According to GGA-PBEsol, the band of the torsion of OH bonded to Si (one mode per cell) at the reacting site before the step Hf-O-H* + InMe3 → Hf-O-InMe2* + CH4 (earlier: HfCl4 binds at O-H and loses Cl as HCl, then H2O replaces the grafted group's Cl with OH, releasing HCl (three times)) on Q³ α-cristobalite SiO2(101) surface (4.9 SiOH nm⁻²) (supercell cross-section 1.6 nm²) (remark: not checked against measurements) has an integrated IR absorption intensity per cell, polarised along the surface normal of 4.4 km/mol.